Simulation summary

According to DFT (r2SCAN), SnCu8(001) in I4/mmm (7.4-Å-thick slab) has a mean distance to the nearest neighbour of 2.491 Å, a distance between the film's outermost nuclei of 6.353 Å and a shortest distance between two atoms of 2.469 Å.
At the DFT (PBEsol) level, a film with its surfaces parallel to the (110) planes of InZnLaCa (≈8 Å thick, Ca → Sr substitution at the outermost Ca sites) shows a mean distance to the nearest neighbour of 3.164 Å, a height between the outermost atoms of 6.058 Å and a distance from a replaced site to the nearest atom of the rest of the film of 3.388 Å.
At the DFT (r2SCAN) level, Al3Ni2Rh(110) in P4/mmm (12.3-Å-thick slab) shows a mean distance to the nearest neighbour of 2.465 Å, a distance between the film's outermost nuclei of 10.44 Å and a shortest distance between two atoms of 2.386 Å.
At the hybrid DFT (HSE06) level, the (100) surface of Al2SSe2 in Imm2 (11.4 Å film) shows a mean distance to the nearest neighbour of 2.258 Å, a distance between the film's outermost nuclei of 11.23 Å and a shortest distance between two atoms of 2.171 Å.
According to DFT (r2SCAN), Ga3InN2Sb2(11-20) in R3m (3.8-Å-thick slab) has a mean distance to the nearest neighbour of 2.167 Å, a distance between the film's outermost nuclei of 3.283 Å and a shortest distance between two atoms of 1.859 Å.
According to DFT (PBEsol), the (100) surface of ZrCoCu2 in I4/mmm (7.2 Å film) has a mean distance to the nearest neighbour of 2.452 Å, a distance between the film's outermost nuclei of 5.427 Å and a shortest distance between two atoms of 2.416 Å.
According to DFT (r2SCAN), the (110) surface of TiTaWAl in F-43m (6.7 Å film) has a mean distance to the nearest neighbour of 2.711 Å, a distance between the film's outermost nuclei of 4.556 Å and a shortest distance between two atoms of 2.630 Å.
At the DFT (PBEsol) level, the (11-20) surface of NaSmSe2 in R-3m (4.2 Å film) shows a mean distance to the nearest neighbour of 2.775 Å, a distance between the film's outermost nuclei of 2.242 Å and a shortest distance between two atoms of 2.748 Å.
At the DFT (r2SCAN) level, AlW2(11-20) in P-3m1 (6.6-Å-thick slab) shows a mean distance to the nearest neighbour of 2.616 Å, a distance between the film's outermost nuclei of 4.711 Å and a shortest distance between two atoms of 2.563 Å.
At the hybrid DFT (HSE06) level, Cu2ThBa2Se5(010) in C2/m (8.4-Å-thick slab) shows a mean distance to the nearest neighbour of 2.621 Å, a distance between the film's outermost nuclei of 7.479 Å and a shortest distance between two atoms of 2.354 Å.
At the DFT (PBEsol) level, the (100) surface of Ca3Mg2Al7 in C2/m (9.2 Å film) shows a mean distance to the nearest neighbour of 2.882 Å, a distance between the film's outermost nuclei of 8.059 Å and a shortest distance between two atoms of 2.740 Å.
At the DFT (r2SCAN) level, SnCuRhTi(110) in F-43m (4.4-Å-thick slab) shows a mean distance to the nearest neighbour of 2.542 Å, a distance between the film's outermost nuclei of 2.746 Å and a shortest distance between two atoms of 2.427 Å.
At the DFT (r2SCAN) level, Al6RhIr5(010) in Cmmm (12.7-Å-thick slab) shows a mean distance to the nearest neighbour of 2.536 Å, a distance between the film's outermost nuclei of 10.82 Å and a shortest distance between two atoms of 2.477 Å.
According to DFT (PBEsol), In3Pt2RhMg3(10-10) in P-62m (6.7-Å-thick slab) has a mean distance to the nearest neighbour of 2.703 Å, a distance between the film's outermost nuclei of 5.127 Å and a shortest distance between two atoms of 2.689 Å.
According to DFT (r2SCAN), Sn2Pd4ScMg(11-20) in R-3m (4.6-Å-thick slab) has a mean distance to the nearest neighbour of 2.670 Å, a distance between the film's outermost nuclei of 2.434 Å and a shortest distance between two atoms of 2.620 Å.
At the hybrid DFT (HSE06) level, PbLi2Na2Sb2(10-11) in R-3m (8.4-Å-thick slab) shows a mean distance to the nearest neighbour of 2.855 Å, a distance between the film's outermost nuclei of 6.335 Å and a shortest distance between two atoms of 2.679 Å.